Cu2O(100) with 5.6 bridging OH per nm² (a model of copper's native oxide) versus amorphous SiO2 with 4.1 OH per nm², initial uptake of tetrakis(ethylmethylamido)hafnium with no inhibitor, precursor at 10 Pa; transition-state theory on optB88-vdW//r2SCAN+rVV10 (no better than guessing on published processes) (remark: r2SCAN+rVV10 missed its lab check on sticking probabilities; first steps on ideal surfaces, not a film's selectivity; one patch of a glass that a learned potential made; the slab has a lower form; this approach missed its lab check on selectivity; uptake on SiO2 may be too high; uptake on oxidised Cu may be too high); orders of magnitude in uptake-rate ratio, oxidized Cu over SiO2, at 150 °C: 0.0; orders of magnitude in uptake-rate ratio, oxidized Cu over SiO2, at 250 °C: 0.0; orders of magnitude in uptake-rate ratio, oxidized Cu over SiO2, at 350 °C: 0.0